DFT results

We ran DFT-r2SCAN on SrY3Zn4 in P4/mmm and found that its atomic volume is 24 A^3/atom.
We ran DFT-r2SCAN on HoRh4B4 in P42/nmc, tetragonal and found that its atomic volume is 12 A^3/atom.
When Rb4PoSe in P4/mmm, tetragonal is calculated with r2SCAN+rVV10, the atomic volume is 48 A^3/atom.
When Sc3GeTe2 in C2/c, monoclinic is calculated with DFT-r2SCAN, the atomic volume is 24 A^3/atom.